Simulation summary

Compound	System	Functional	Remark	Initial-state chemical shift of the In 1s binding energy from its mean in the defect-free film [eV]	Initial-state contribution to the In 1s binding energy shift, referenced to the same atom with no defect present [eV]
amorphous indium zinc oxide with an atomic In:Zn ratio of 2:1	In atom (neighbours O at 2.13, 2.15, 2.19 and 2.20 Å; H at 1.74 Å; nearest metal Zn at 3.15 Å; 1.74 Å from the defect) at an O vacancy holding two H (charge 0; as two H on metals; the missing O was bonded to 1 In and 2 Zn; nearest metals Zn at 2.0 Å, In at 2.1 Å, Zn at 2.3 Å, In at 3.4 Å and In at 3.4 Å)	DFT (r2SCAN)	not checked against measurements; a learned potential made the glass; with the core hole its sign may differ	0.15	0.06
amorphous indium gallium oxide with an atomic In:Ga ratio of 2:1	In atom (bonded to 5 O; to 6 O without the defect; 3.97 Å from the defect) at an O vacancy holding one H (charge -1; as H on metal; the missing O was bonded to 2 In and 2 Ga; nearest metals In at 1.6 Å, In at 2.0 Å, Ga at 2.2 Å, Ga at 3.0 Å and Ga at 3.3 Å)	DFT (r2SCAN)	not checked against measurements; a learned potential made the glass; it may ionize in a larger cell; metals trap two of the electrons, and in HSE06 such forms are almost never as stable as charge +1; includes a lasting rearrangement of the glass; without the cell's charged background, about 0.2 eV higher per unit of positive charge; with the core hole its sign may differ	0.01	0.01